First-principles data

- SrYO (space group P-1): PBEsol N(E) within ~0.4 eV of EF 0.776 states/eV per atom
- Ba4MgIn (space group P4/mmm), point defect V_Ba^{0} (4-fold site), supercell size: 24 atoms: HSE06 N(E) within ~0.4 eV of EF 0.936 states/eV per atom
- Ta3W2Mo (space group Cmmm), point defect V_W^{0} (site 3 of 3), supercell size: 36 atoms: r²SCAN+SOC N(E) within ~0.4 eV of EF 0.774 states/eV per atom
- FePd4Co2Pt2 (space group C2/m): HISS N(E) within ~0.4 eV of EF 0.303 states/eV per atom, spin polarization ratio near the Fermi energy -35.33 %, max. atomic spin moment ms 3.495 μ_B
- Nb4O5 (space group P42/nmc), vanadium atom occupying a Nb lattice site, on 1 of 16 sublattice sites: HSE06 N(E) within ~0.4 eV of EF 0.176 states/eV per atom
- HfGe2 (space group P3212), Ta substituting for Hf, 1 in 9: BEEF-vdW N(E) within ~0.4 eV of EF 0.347 states/eV per atom
- Ca4Ir (space group I41/amd): r²SCAN N(E) within ~0.4 eV of EF 0.562 states/eV per atom
- L12-ordered Au3Cu, point defect Pd_Cu, doped with 25% palladium: rev-vdW-DF2 N(E) within ~0.4 eV of EF 0.311 states/eV per atom